formula	space group	theory	remark	formation energy [eV/atom]
ordered Na2AgBr1.5Cl1.5	Amm2, orthorhombic	AM05	-	-1.30
caesium hexafluorohafnate	Fm-3m, cubic	DFT-r2SCAN	-	-3.74
ordered Mg0.4Cd0.2Zn0.4Te	I-4m2, tetragonal	DFT-PBEsol	-	-0.55
Mo2Si3C5	R3m, rhombohedral	revTPSS	doubtful: it includes the strain energy of another functional's geometry	0.05
Sc3Pd2Zn	P4/mmm, tetragonal	DFT-HSE06	doubtful: it includes the strain energy of another functional's geometry	-0.84
CaGa2B2O7	R32, rhombohedral	DFT-r2SCAN	-	-2.53
Pb2Cd3S3Te2	R3m, rhombohedral	DFT-r2SCAN	-	-0.55
Zn2Hg4Se5Te	P3m1	SG4	-	-0.26
Li2TlSbO4	I-42m	DFT-HSE06	-	-1.46
ordered Zn0.25Hg0.75Se	I-42m, tetragonal	DFT-r2SCAN	-	-0.40
ordered HgS0.4Te0.6	R3m, rhombohedral	PET-OMat-S (machine-learned potential)	-	-0.11
ordered Hf0.5Zr0.25Ti0.25N	Cmmm, orthorhombic	vdW-DF-C09	doubtful: it includes the strain energy of another functional's geometry	-2.24